Computed values

With PBEsol, we obtain for interphase-boundary diffusion of Ta along coincidence-matched Ru(0001)/N-terminated TiN(111) (16:13 supercell match, relative rotation 13.9°, with the strain (0.3% and 0.3%) applied to TiN) (remark: the same calculation in r2SCAN missed its lab check; an idealized interface) an energy of the substitutional Ta above the most stable state of Ta there of 0.00 eV and an energy of the pair of substitutional Ta and a vacancy on Ru sites above the most stable state of Ta there of 1.18 eV.

With r²SCAN, we obtain for Ta diffusion in fcc Rh (bulk) (remark: this method missed its lab check) an energy of the substitutional Ta above the most stable state of Ta there of 0.00 eV and an energy of the pair of substitutional Ta and a vacancy on Rh sites above the most stable state of Ta there of 1.70 eV.